DFT results

Task: estimate the DFT-r2SCAN result for the Ti-on-Al substitutional defect at a CsCl-type NiAl Σ5 (310)[001] symmetric tilt CSL boundary (3.86 solute atoms per nm²) (remark: the solute changed the boundary's structure).
Answer: shortest Ti–Ni interatomic distance 2.43 angstrom, shortest Ti–Ti interatomic distance 2.86 angstrom, shortest Ti–Al interatomic distance 2.87 angstrom and segregation-induced normal expansion of the grain boundary, relative to the undecorated boundary 0.00 angstrom

Task: estimate the transition-state theory on r2SCAN+rVV10 result for the reaction SiH2Cl2(g) → SiH2Cl* + Cl* (dissociative adsorption; SiH2Cl goes to the Ge atom and Cl to the Si atom) at the two atoms of one dimer (bare Si and bare Ge) on otherwise hydrogen-terminated Si(001) 2x1 surface (2.36 nm² cell) (remark: this method missed its lab check on barriers).
Answer: log₁₀ of the rate of crossing the barrier from the gas, per free site, in s⁻¹, at p = 1 Torr and T = 400 °C 2.8, log₁₀ of the rate of crossing the barrier from the gas, per free site, in s⁻¹, at p = 1 Torr and T = 600 °C 2.5, log₁₀ of the rate of crossing the barrier from the gas, per free site, in s⁻¹, at p = 1 Torr and T = 800 °C 2.3, log₁₀ of the rate of crossing the barrier from the gas, per free site, in s⁻¹, at p = 1 Torr and T = 1000 °C 2.2, log10(k/s⁻¹) from the adsorbed state at 400 °C 10.9 and log10(k/s⁻¹) from the adsorbed state at 600 °C 11.1

Q: What does B3LYP-D4/C-PCM give for the transition state in the aqueous cleavage of the W-O bond of WO2(OH)-OWO2OH (a cluster model of WO3) by OH⁻ (1 further explicit water, etchant at 1 mol/L, hydrolysis; at this point: W-O breaks)?
A: The W–O distance to the leaving group is 2.938 angstrom and the absolute value of the imaginary frequency is 81 cm^-1.

Q: What does HSE06 on r2SCAN geometries give for an O atom (bonded to 2 Ga and 1 Zn; 2.62 Å from the defect) at an O vacancy (charge +2; the missing O was bonded to 1 In, 1 Ga and 2 Zn; nearest metals Zn at 1.9 Å, Ga at 2.4 Å, Zn at 2.5 Å, In at 2.6 Å and Ga at 3.4 Å) in amorphous InGaZnO4 (remark: such values missed their lab check; a learned potential made the glass; includes a lasting rearrangement of the glass)?
A: The electric quadrupole coupling constant C_Q of the O-17 nucleus is 4.21 MHz.

Task: estimate the DFT-r2SCAN result for an added O atom (bonded to 5 Ti at 2.05 to 2.26 Å; in the electrode's outer plane) at O on N's site (in the electrode's outer plane) in a stack of non-crystalline HfO$_2$ confined between the (001) faces of two TiN electrodes (remark: one small model of the interface; the stack has a lower, rebuilt form).
Answer: oxygen net charge from Bader partitioning of the ground-state density -1.40 e

Task: estimate the RPBE on r2SCAN geometries result for Ta_Sc at the (111) SISF in scandium trialuminide (Al$_3$Sc) (Pm$\bar{3}$m, No. 221) (with a shift of 1/3[-1-12]) (remark: not checked against measurements; the reference site may not be converged).
Answer: E$_{seg}$ at the site nearest the fault plane, negative for binding 0.026 eV and E$_{seg}$ at the most stable site near the fault, negative for binding -0.050 eV

Task: estimate the r2SCAN+SOC result for HfCo2Si2 (I4/mmm) (remark: not checked against measurements).
Answer: ρ₀λ product along a (constant mean free path approximation) 17.3 ×10⁻¹⁶ Ω m², (ρ₀λ)_c, constant mean free path 8.60 ×10⁻¹⁶ Ω m² and direction-averaged ρ₀λ product (constant mean free path approximation) 12.9 ×10⁻¹⁶ Ω m²

Q: What does transition-state theory on PBE0-D3(BJ) on r2SCAN+rVV10 geometries give for one HF molecule in amorphous silicon nitride with 20 at.% incorporated H (SiN:H, simulated as Si$_{44}$N$_{62}$H$_{26}$) (remark: not checked against measurements; the glass is a bond-switching model; for the intact gas, which may also react with the glass; may be too low, as a cell with no path isn't counted; uncertain by an order of magnitude or more; a real film may be far more permeable; in some cells one of the path's saddles is unconfirmed, so the barrier may be too low)?
A: The log₁₀[P/(mol m⁻¹ s⁻¹ Pa⁻¹)] for the dilute gas at 200 °C, 3-cell median is -18.6 and the log₁₀[P/(mol m⁻¹ s⁻¹ Pa⁻¹)] for the dilute gas at 400 °C, 3-cell median is -17.7.

Q: What does HSE06 on r2SCAN geometries give for SiGe (F-43m) with B on 3.12% of the Si sites (7.3×10²⁰ cm⁻³) (ordered alloy, periodic array of neutral dopants, at the undoped r2SCAN lattice, no spin-orbit coupling) (remark: not checked against measurements)?
A: The Fermi velocity relative to that of the undoped band, corrected for supercell zone folding is 1, the spectral weight of the band crossing E$_F$ after unfolding is 99 %, the B contribution to the band at the Fermi level is 1.7 % and the percentage contribution of the replaced atom to the undoped band at the Fermi level is 1.3 %.

Q: What does DFT-r2SCAN give for a Ga atom (with a share of the trapped electrons; neighbours O at 1.84, 1.89 and 2.03 Å; nearest metal Ga at 2.57 Å; 1.54 Å from the defect) at an O vacancy (charge 0; the missing O was bonded to 3 Ga; nearest metals Ga at 1.4 Å, Ga at 1.5 Å, Ga at 2.3 Å, Ga at 2.7 Å and Ga at 3.4 Å) in amorphous indium-gallium oxide (1:5 In:Ga) (remark: such values missed their lab check; a learned potential made the glass; includes a lasting rearrangement of the glass)?
A: The ⁷¹Ga QCC (C_Q) is -26.6 MHz and the η$_Q$ is 0.87.

Task: estimate the DFT-PBEsol result for the A step (close-packed, with a square microfacet) on the (111) surface of Ir (Fm-3m) (unreconstructed, one layer high, from the vicinal (223) surface with terraces 11.0 Å wide) (remark: the same calculation in r2SCAN+rVV10 missed its lab check).
Answer: E$_{step}$ per period along the step 720 meV and ledge energy per unit length 265.6 meV/Å

Q: What does ωB97M-V//ωB97X-D3(BJ) give for dissociative electron attachment to gas-phase SiFCl$_2$I yielding Cl⁻ and SiFClI (remark: not checked against measurements)?
A: The thermodynamic threshold energy at 0 K is 1.14 eV.

Task: estimate the r2SCAN+rVV10 result for isopropoxodimethylaluminium adsorbed on a full inhibitor layer of aniline (bound by aniline + OH* → C6H6N* + H2O; 4.5 per nm²), less one molecule per cell, on a-Al$_2$O$_3$ (7.2 OH/nm²) (1.11 nm² cell) (remark: one patch of a glass that a learned potential made; the slab has a lower form).
Answer: shortest aluminum–nitrogen distance, from the molecule to an inhibitor 2.05 angstrom, z(Al, precursor) − z(top heavy atom, undisturbed layer) -2.0 angstrom and total Bader charge of the adsorbed molecule 0.00 e

Task: estimate the RPBE ΔSCF on r2SCAN+rVV10 geometries result for a surface Ti atom (bonded to 8 Si, and to N of the adsorbate; 0.1 Å above the adsorbate-free surface's top heavy atom; one of 2 alike) beside intact adsorbed Hf(NMe2)4 on bare C54-phase TiSi$_2$(001) (coverage 0.64 per nm²) (remark: its lab check passed, but had no case like this; the thin slab distorts; the surface is metastable, as it has a lower form; its calibration, in a metal, may not carry over).
Answer: E$_B$(Ti 2p3/2) (E$_F$ = 0, calibrated to one experimental line) 454.16 eV

Q: What does optB88-vdW//r2SCAN+rVV10 give for the reaction MoOCl3* + H2 → MoHOCl2* + HCl on AlN(0001), with NH2 on three in four of the top Al atoms and NH3 on the rest, carrying the product of N-H* + MoOCl4 → N-MoOCl3* + HCl (1.00 nm² cell) (remark: not checked against measurements; the polar slab has an unscreened field; the precursor's own reaction is doubtful; the reference surface relaxed to a lower form)?
A: The surface reaction barrier starting from the adsorbed state is 0.93 eV, the E$_{TS}$ − E(separated reactants) is 0.83 eV, the ΔE$_{rxn}$ (separated reactants → adsorbed products) is 0.84 eV, the reaction energy from the separated reactants to the separated products is 1.43 eV and the ΔE$_{des}$ (gaseous product) is 0.58 eV.

Task: estimate the ωB97M-V//ωB97X-D3(BJ) result for the gas-phase dissociation Sr(allyl)2⁺ → Sr(allyl) + allyl⁺ (remark: not checked against measurements).
Answer: fragmentation energy at 0 K 4.01 eV

Task: estimate the DFT-r2SCAN result for wurtzite-structure ZnO containing 4.17 at.% sodium and 4.17 at.% scandium relative to total cations (stress-free, one quasi-random Zn44Na2Sc2O48 cell) (remark: the same calculation in r2SCAN+rVV10 missed its lab check).
Answer: ion-clamped dielectric constant perpendicular to c 4.16 and ε$_∞$ parallel to c 4.23

Q: What does r2SCAN+rVV10 give for the reaction O-H* + Hf(NEtMe)4 → O-Hf(NEtMe)3* + HNEtMe (Hf(NEtMe)4 = tetrakis(ethylmethylamido)hafnium) at a full inhibitor layer of acetylacetone (enol) (bound by Hacac + OH* → C5H7O2* + H2O; 3.3 per nm²) on a-HfO$_2$ (6.7 OH/nm²) (1.19 nm² cell) (remark: not checked against measurements; a surface atom is drawn up, over an unknown barrier; an unconfirmed saddle; one patch of a glass that a learned potential made)?
A: The E$_{TS}$ − E(separated reactants) is 1.22 eV and the change in transition-state energy due to the inhibitor (inhibited − uninhibited, most favorable site on each) is 3.38 eV.

Task: estimate the rev-vdW-DF2//r2SCAN+rVV10 result for the reaction N(g) → N(surface) on Mo(100) + 7.6 N/nm² (adsorbed on the bare surface) (0.79 nm² cell) (remark: r2SCAN+rVV10 missed its lab check; r2SCAN+rVV10's magnetism here may be an artefact).
Answer: ΔE$_r$ averaged over coverage from 0 to this value -7.26 eV

Task: estimate the r2SCAN+rVV10//rev-vdW-DF2 result for Co(CO)(NO) adsorbed on Co/Si-terminated CoSi(100) precovered with 15.4 Si per nm² (1.17 nm² cell) (remark: the same calculation in rev-vdW-DF2 missed its lab check on clean surfaces; the surface itself rearranges; the layer rearranges into a higher form than its reference, and a lower one may exist; the slab's lower magnetic state isn't used).
Answer: reaction energy of formation from solid cobalt and the gases CH$_4$, H$_2$O, NH$_3$ and H$_2$ 3.54 eV and ΔΔE_ads vs. clean surface (positive = weaker binding) 0.06 eV

Q: What does ωB97M-V/SMD//B3LYP-D4 give for the cleavage of the Si-N bond in Si(NH$_2$)$_3$-NH$_2$ (Si3N4 cluster model) by aqueous HF in the presence of acetic acid (3 further explicit waters, etchant at 1 mol/L, its parts already together, associative path) (remark: this method missed its lab check; the change with temperature is unreliable; ωB97M-V's Si-N barriers are far below those from measured etch rates)?
A: The maximum Gibbs energy rise from the reactants or any on- or off-path minimum to a later transition state at 80 °C is 41.2 kJ mol⁻¹ and the per-bond log10 TST rate (rate in s⁻¹) for 1 M preassociated etchant at T = 80 °C is 6.8.

Task: estimate the rev-vdW-DF2 result for the reaction Mo(Cp)* + H* → Mo* + CpH* on Si-terminated hexagonal MoSi2(10-11) (remark: this method missed its lab check; only an estimate, as no saddle converged).
Answer: ΔE‡ from the separately adsorbed reactants 3.12 eV

Task: estimate the CCSD(T)//ωB97X-D3(BJ) result for the gas-phase dissociative electron attachment e⁻ + CF3CF=CHF → CF3CCHF⁻ + F (parent molecule: (Z)-1,2,3,3,3-pentafluoropropene) (remark: not checked against measurements).
Answer: thermodynamic threshold energy at 0 K 2.52 eV

Task: estimate the RPBE//rev-vdW-DF2 result for AlH(N(CH$_3$)$_3$)(ads) → AlH(ads) + N(CH$_3$)$_3$(ads) on CoAl(110) (Al/Co-terminated) (remark: further bonds break past the saddle).
Answer: reaction barrier measured from the adsorbed reactant 1.15 eV

Q: What does r2SCAN+rVV10 give for wurtzite Al0.67Sc0.33N with In on 8.33% of the cation sites (stress-free, one quasi-random Al28Sc16In4N48 cell, uniform polarization reversal through the layered hexagonal structure) (remark: this method missed its lab check; real films switch at far lower fields)?
A: The intrinsic coercive field from the maximum slope of the switching path, forward is 14.0 MV/cm and the intrinsic coercive field for backward switching, from the steepest slope of the energy path is 14.4 MV/cm.

Task: estimate the ωB97X-D3(BJ) result for the entrance-channel complex of the gas-phase HF + Si(OCH$_3$)(OSiH$_3$)$_3$ → CH$_3$OH + SiF(OSiH$_3$)$_3$ reaction (singlet; second reactant: a molecular model of a methoxy group; surface modeled: silica).
Answer: r_H–F (bond cleaved in the reaction) 0.95 angstrom, Mayer bond order of the H–F bond broken in the reaction 0.91, r_Si–O (bond cleaved in the reaction) 1.64 angstrom, Mayer bond order of the Si–O bond broken in the reaction 1.12, hydrogen–oxygen distance for the bond that the reaction forms 1.63 angstrom and H-O MBO (bond formed on reaction) 0.09

Q: What does DFT-r2SCAN give for the $\mathrm{Be_{Ga}}$–$\mathrm{O_{N}}$ complex in α-gallium(III) nitride (charge 0, C3v symmetry)?
A: The average Be–N bond length over 3 bonds to the defect Be is 1.735 angstrom, the average O–Ga bond length over 3 bonds to the defect O is 1.958 angstrom and the net spin magnetic moment is 0 μ_B.

Q: What does rev-vdW-DF2 give for RhCp(CO)2 adsorbed on Rh(111) (remark: this method missed its lab check)?
A: The E$_{ad}$ (negative = bound) is -3.17 eV and the formation energy ΔE$_f$ with respect to solid rhodium and gaseous CH$_4$, H$_2$O and H$_2$ is 6.98 eV.

Task: estimate the B3LYP-D4/C-PCM result for the aqueous-phase reaction of H2O with SiH(SiH$_3$)(OH)-SiH$_3$ (Si cluster model) that breaks the Si-Si bond (3 further explicit waters, in pure water, associative path) (remark: this method missed its lab check).
Answer: free energy rise between the two structures that determine the ωB97M-V barrier (25 °C) 113.0 kJ mol⁻¹

Task: estimate the LAK result for SrPt$_3$Al$_2$ (P6/mmm, No. 191) (remark: not checked against measurements; the lattice has imaginary phonons at 295 K in one or more functionals).
Answer: G/A (ballistic) across (0001) 0.765 ×10¹⁵ S/m², G/A (ballistic) across (10$\bar{1}$0) 0.266 ×10¹⁵ S/m², G/A (ballistic) across (11$\bar{2}$0) 0.281 ×10¹⁵ S/m², G/A (ballistic) across (10$\bar{1}$1) 0.648 ×10¹⁵ S/m² and direction-averaged specific Sharvin conductance 0.490 ×10¹⁵ S/m²

Q: What does DD-PBE0 on HSE06 geometries give for Zn on Si's site in β-Si3N4 (P63/m) (charge 0, spin 1, about Cs symmetry, nucleus: Si with 4 N at 1.66 to 1.76 Å, 3.52 Å from the atom with the most spin, mean of 2 alike)?
A: The atomic spin population (Voronoi partitioning) is 0.001 electrons.

Task: estimate the DFT-r2SCAN result for phosphorus at the coincidence-lattice interface of rhodium (111) with the nitrogen-terminated (111) face of TiN (one solute atom per 1.00 nm², matched at 16:13 surface cells, rotated by 13.9°, TiN strained by -0.4% and -0.4%) (remark: not checked against measurements; an idealized interface, with no sites tried inside the TiN; the host has moments that may be an artifact).
Answer: free-surface segregation energy of a substitutional solute in rhodium, segregated to the Rh fracture surface (negative if bound) -1.90 eV